DFT results

r2SCAN+rVV10 gives the band of the Zr-O stretch of OH bonded to Zr (mixed with the bend of OH bonded to Zr; 2 modes per cell) at the reacting site before the step Zr-O-H* + HfCl4 → Zr-O-HfCl3* + HCl (earlier: ZrCl4 binds at O-H and loses Cl as HCl, then H2O replaces the grafted group's Cl with OH, releasing HCl (three times)) on SiO₂(101) (α-cristobalite, 4.9 single silanols/nm²) (in-plane cell area of 1.6 nm²) a mean length of the stretching bonds of 2.034 Å and a Cartesian force constant between the bond's two atoms (along the bond) of 13.4 eV/Å². HSE06 ΔSCF on r2SCAN+rVV10 geometries predicts that an F atom (bonded to C; one of 3 alike) of intact adsorbed CF3COOH on clean (-111) face of ZrO₂ in the monoclinic phase (adsorbate coverage of 0.75 per nm²) (remark: its lab check passed, but had no case like this; at best metastable, as a reacted form is lower; a bond of the surface opens) has a core-level F 1s binding energy (from the vacuum level of the adsorbate-free surface, calibrated to one measured line) of 692.77 eV. HSE06 gives In on Hf's site next to N on O's site in monoclinic HfO2 (P21/c) (charge +3, spin 1/2, on the O site with 3 Hf at a mean 2.08 Å, about C1 symmetry, nucleus: Hf with 7 O at 2.03 to 2.31 Å, 3.1 Å from the atom with the most spin) (remark: the isotropic part lacks core polarization) a principal ¹⁷⁷Hf hyperfine value (smallest in size) of 19.4 MHz, a principal ¹⁷⁷Hf hyperfine value (middle in size) of 19.7 MHz and a principal ¹⁷⁷Hf hyperfine value (largest in size) of 25.4 MHz. r²SCAN gives a Zn atom (neighbours O at 1.95, 1.95, 1.97 and 2.09 Å; nearest metal In at 2.85 Å; 2.23 Å from the defect) at an O vacancy (charge +2; the missing O was bonded to 2 In and 2 Zn; nearest metals In at 2.1 Å, Zn at 2.2 Å, In at 2.6 Å, Zn at 2.8 Å and In at 3.4 Å) in amorphous multicomponent oxide with In, Ga and Zn cations in a mole ratio of 5:1:3 (remark: such values missed their lab check; a learned potential made the glass) a quadrupole coupling C_Q of ⁶⁷Zn of 21.5 MHz and a field-gradient asymmetry η of 0.70. HSE06 gives a Mg dopant on an Al site paired with an Y dopant on an Al site (Mg_Al–Y_Al) in AlN (lowest formation energy configuration for each q) (remark: not checked against measurements) a transition level above valence band (0/-1) of 0.96 eV, a pressure coefficient of the transition level's height above the valence band (0/-1) of 6 meV/GPa and a pressure coefficient of the transition level's depth below the conduction band (0/-1) of 38 meV/GPa. ωB97M-V/SMD//B3LYP-D4 gives the aqueous cleavage of the Si-O bond of Si(OH)2F-OH by water (helped by H3PO4) (3 further explicit waters, etchant at 1 mol/L, associative path) (remark: this method missed its lab check; in ωB97M-V/SMD it lies below a neighboring minimum, so is no barrier from that side) a Gibbs energy of the second transition state relative to the separated reactants (2 H transfers, 25 °C) of 47.8 kJ/mol. r2SCAN on r2SCAN+rVV10 geometries predicts that a C atom (in C2CoNO3; bonded to O and Co; one of 2 alike) of the adsorbed product of the step Co(CO)3(NO) → Co(CO)2(NO)* + CO on Si₃N₄(0001) (β phase, NH₂: 6.0 nm⁻², NH: 6.0 nm⁻²) (adsorbate coverage of 0.67 per nm²) (remark: the product may have lower forms; less sure, as electrons probably drifted into a level that the hole pulls down) has a Bader charge of C (with the core hole, counting its charge) of 0.41 e and an adsorbate's gain of Bader electrons with the core hole (which overstates the charge transfer) of 0.19. harmonic transition-state theory on rev-vdW-DF2 predicts that the reaction Mo(CH2CHCHCH2)3* + O* → Mo(CH2CHCHCH2)2(CH2CHCCH2)* + OH* on Mo(110) (remark: this method missed its lab check on barriers; the barrier may be far too high, as the path may not begin at the reactant's lowest pose) has a log10 of the forward rate constant in s⁻¹ (200 °C, per site at unit coverages) of -11.7, a log10 of the forward rate constant in s⁻¹ (300 °C, per site at unit coverages) of -7.4, a log10 of the forward rate constant in s⁻¹ (400 °C, per site at unit coverages) of -4.3 and a log10 of the backward rate constant in s⁻¹ (300 °C, per site at unit coverages) of -0.2.